Computed values

At the r²SCAN+rVV10 level, Hf(NEtMe)4 adsorbed on amorphous Al2O3 with 7.2 OH per nm² (intact molecule, surface coverage 0.45 nm^-2) (remark: one small patch, and a learned potential made the glass; the surface is metastable, as it has a lower form; at best metastable, as a reacted form is lower in r2SCAN+rVV10) shows an adsorption-induced deformation energy of the surface of 1.05 eV, an E(adsorbate in adsorbed geometry) − E(relaxed free adsorbate) of 1.49 eV, an interaction energy between the distorted adsorbate and distorted surface of -4.45 eV and a non-local dispersion part of the adsorption energy of -0.93 eV. According to r²SCAN+rVV10, atomic Cl adsorbed on amorphous SiO2 with 4.1 OH per nm² (coverage 0.69 per nm²) (remark: one small patch, and a learned potential made the glass; the surface is metastable, as it has a lower form) has an adsorption-induced deformation energy of the surface of 0.27 eV, an interaction energy between the distorted adsorbate and distorted surface of -0.79 eV, a non-local dispersion part of the adsorption energy of -0.08 eV, a ΔZPVE upon adsorption of 0.02 eV and a harmonic wavenumber of the highest-frequency adsorbate mode of 159 cm^-1. At the r²SCAN+rVV10 level, HCl adsorbed on amorphous HfO2 with 6.7 F per nm² (coverage 0.84 per nm², intact) (remark: one small patch, and a learned potential made the glass; the surface is metastable, as it has a lower form; at best metastable, as a reacted form is lower in r2SCAN+rVV10) shows an adsorption-induced deformation energy of the surface of 0.20 eV, an E(adsorbate in adsorbed geometry) − E(relaxed free adsorbate) of 0.01 eV, an interaction energy between the distorted adsorbate and distorted surface of -0.85 eV, a non-local dispersion part of the adsorption energy of -0.15 eV, a ΔZPVE upon adsorption of 0.07 eV and a harmonic wavenumber of the highest-frequency adsorbate mode of 2660 cm^-1. At the r²SCAN+rVV10 level, Al(NMe2)3 adsorbed on bare Si(100), with buckled dimers (p(2×2)) (intact molecule, surface coverage 0.85 nm^-2) shows an adsorption-induced deformation energy of the surface of 0.88 eV, an E(adsorbate in adsorbed geometry) − E(relaxed free adsorbate) of 3.11 eV, an interaction energy between the distorted adsorbate and distorted surface of -7.91 eV and a non-local dispersion part of the adsorption energy of -0.64 eV.